Simulation summary

| Crystal | Space group | Case | Method | Remark | Result |
|---|---|---|---|---|---|
| LuCuIn(10-10) slab | P-62m | 18.9 Å film | r2SCAN+D3(BJ)-ATM | - | surface energy σ 1.73 J m⁻² |
| La2RuSi(11-20) slab | R3m | 10.4 Å film | DFT-HSE06 | - | DOS within ~0.2 eV of EF 0.644 states/eV per atom |
| TiFeIrGa | F-43m | - | PBEsol+DMFT | - | largest long-lived d-shell local moment in the paramagnetic state 0.112 μB; largest instantaneous d-shell magnetic moment 1.685 μB; QP mass enhancement 1.378 |
| Mg7ZnO8 | P4/mmm | neutral O vacancy (site 3 of 4), 32-atom cell | MN15 | - | computed max. energy gap near EF 4.104 eV; computed energy of the lowest unoccupied state relative to the highest occupied state 4.104 eV |
| Ca2SiGeO6 | Fm-3m | - | RPA@r2SCAN | - | heat of formation -2.79 eV/atom |
| LaSc2O4 | I41/amd | Lu substituting for Sc, 1 in 8 | DFT-r2SCAN | - | DOS within ~0.4 eV of EF 0.393 states/eV per atom |
| Sr2PbB3P3O15 | C2 | - | optB86b-vdW | doubtful: it includes the strain energy of another functional's geometry | E_mix (ref. PbBPO5 and SrBPO5, both P3221) -0.105 meV per atom |
| Mg4Pt2PdAu(10-10) slab | R-3m | 6.5 Å film | BEEF-vdW | - | work function Φ 4.14 eV |
| PdSe6I2 | P-1 | sheet, 4 layers | rVV10 | - | hole effective mass mh* harmonically averaged over directions 1.390 m₀ |
| YScMn2CSi2(010) slab | Cm | 7.4 Å film | DFT-HSE06 | - | DOS within ~0.2 eV of EF 0.350 states/eV per atom; spin polarization near EF 29.62 %; largest on-site spin moment 3.287 μB |
| In2Al4P5Sb | P3m1 | neutral Al self-interstitial, 36-atom cell | DFT-HSE06 | doubtful | total spin moment per cell 0.500 μB; largest on-site spin moment 0.090 μB |
| Ga2Al5SiP2Sb6 | Cm | close pair | r2SCAN+D3(BJ) | doubtful: it includes the strain energy of another functional's geometry | pair binding energy (negative = bound) -0.371 eV |
| Pd2AgSb | Fm-3m | (110) surface, 6.8 Å film | DFT-r2SCAN | - | work function Φ 4.67 eV |
| RuCo2PtAl4 | Cmmm | - | DFT-PBEsol | - | DOS within ~0.4 eV of EF 0.355 states/eV per atom |
| Ag2In | P-62m | - | HISS | doubtful: the k-mesh, or the interpolation on it, may be too coarse | DOS within ~0.4 eV of EF 0.255 states/eV per atom |
| Pb4SnS4Te | R3m | (11-20) surface, 4.2 Å film | PET-OMAD-S (machine-learned potential) | - | surface energy σ 0.24 J m⁻² |
| In5GaAs2Sb4 | Pm | Sn substituting for Sb (site 4 of 4), 1 in 8 | DFT-r2SCAN | - | substitution energy E_sub 0.24 eV |
| Ruddlesden–Popper NaPrTiO4(100) slab | - | 3.7 Å film | r2SCAN+SOC | doubtful: it includes the strain energy of another functional's geometry | surface energy σ 0.71 J m⁻² |
| LaFe4Al8 | C2/m | - | HLE17 | - | DOS within ~0.4 eV of EF 0.588 states/eV per atom; spin polarization near EF -43.96 %; largest on-site spin moment 2.260 μB |
| CaCdI4 | C2/m | two-dimensional structure, 1 layer | HSEsol | - | ionization energy 7.27 eV |
| Cd5SSeTe3 | Cm | - | Stillinger-Weber (force field) | without LO-TO splitting | maximum zone-center phonon frequency (no LO-TO splitting) 343 cm-1 |
| Au4Ag3In2 | C2/m | (001) surface, 8.4 Å film | DFT-HSE06 | doubtful: it includes the strain energy of another functional's geometry | surface energy σ 0.92 J m⁻² |
| In4GaP3As2 | Imm2 | (100) surface, 6.2 Å film | HSEsol | - | conduction band minimum below the vacuum level 4.47 eV |
| Co2AlSi | Fm-3m | - | DFT-PBEsol | - | DOS within ~0.2 eV of EF 0.374 states/eV per atom; avg. Fermi velocity vF 4.799 10⁵ m/s; spin polarization near EF 33.72 %; modulus of rigidity (Hill average) 112.5 GPa; Hill-averaged Young's modulus 288.4 GPa; elastic stiffness c11 333.2 GPa |
| TaPt2 | Pnma | (001) surface, 12.8 Å film | mBEEF | - | work function Φ 4.26 eV |
| MgAuZn2 | I4/mmm | - | DFT-r2SCAN | - | volume 15.7 Å³/atom |
| Hf3Rh2In3 | P31m | neutral In vacancy, 48-atom cell, from the pure elements | r2SCAN+SOC | doubtful: it includes the strain energy of another functional's geometry | formation energy E_f 2.29 eV |
| Ag2SnS2Te | Cmc21 | (100) surface, 12.3 Å film | DFT-PBEsol | - | conduction band minimum below the vacuum level 4.27 eV |
| Mg7BeC16 | Immm | far pair | DFT-HSE06 | - | lattice parameter a 9.787 Å; b-axis lattice constant 10.85 Å; unit-cell edge length c 11.16 Å; minimum Be–Be separation 5.427 Å |
| HfTaSe | P4/nmm | two-dimensional structure, 3 layers | vdW-DF3-opt2 | - | work function Φ 4.25 eV |
| HgGeSe | P21/m | (010) surface, 7.9 Å film | HISS+SOC | - | conduction band minimum below the vacuum level 3.96 eV |
| BaPd2GeAs(100) slab | I4/mmm | 8.8 Å film | r2SCAN+rVV10 | - | surface energy σ 1.17 J m⁻² |